First-principles data

olivine lithium iron phosphate, biaxial ε$_{∥}$ = +1.6%, (100) plane; DFT-PBE (remark: not the ground state); distance from Fe to its farthest first-shell neighbor: 2.292 Å; (100) out-of-plane strain: -1.431 %